Within DFT-PBEsol, Rh8PdPt in #83 is found to have an energy of formation of 0.02 eV/atom.
Within DFT-PBEsol, Ti3MoCN in #44 is found to have a volume of 12.5 Å³/atom.